UB2C in Pmma by hybrid DFT (HSE06) -> calculated band gap 0.00 eV [experiment: UB2C (β, rhombohedral, R-3m): band gap = 0 eV (a metal, no gap)]
Ta₂MnRu in No. 123 by hybrid DFT (HSE06) -> calculated band gap 0.00 eV
LaRh2Zn5 in Immm, (010) surface, 3.7 Å film by HSEsol -> calculated band gap 0.00 eV
ZrAu₃ in No. 59, (100) facet, 9.6 Å film by HISS+SOC -> calculated band gap 0.00 eV
silver tetrachloroaurate in No. 15, isolated sheet, 1 layer by optB88-vdW -> calculated band gap 1.09 eV
double perovskite Sr₂LuBiO₆ by r2SCAN+D4 -> calculated band gap 2.51 eV
AsSBr in No. 11 by HSE06+D3 -> calculated band gap 1.92 eV [experiment: AsSBr (phase not stated): optical gap = 2.67 eV (absorption edge)]
potassium hexafluoroiridate(V) in No. 166, (112̄0) facet, 7.6 Å film by DFT (PBEsol) -> calculated band gap 0.00 eV
LaZn₂GaAl, thin (100)-oriented layer, about 10 Å thick ({100} on the underlying tetragonal axes), with In for the outermost Al by hybrid DFT (HSE06) -> calculated band gap 0.00 eV
Mg₃PdIn, thin (001)-oriented layer, about 9 Å thick (on the ordered crystal's own axes) by hybrid DFT (HSE06) -> calculated band gap 0.00 eV
PdAuCuSn₂, thin (112̄0)-oriented layer, about 9 Å thick (on the ordered crystal's own axes), with In for the outermost Sn by HSEsol -> calculated band gap 0.00 eV
dicadmium stannate in No. 12, (010) facet, 8.2 Å film by r2SCAN+rVV10 -> calculated band gap 1.20 eV
LaCuNiGe2 in P4/nmm, (100) surface, 8.4 Å film by DFT (LDA) -> calculated band gap 0.00 eV
TaAu4 in I4/mmm, (110) surface, 8.2 Å film by hybrid DFT (HSE06) -> calculated band gap 0.00 eV
YMoN₃ in No. 26, (010) facet, 11.8 Å film by HSE12s -> calculated band gap 2.08 eV
Ta₂Nb₂CN in No. 156, (112̄0) facet, 9.3 Å film by HISS -> calculated band gap 0.00 eV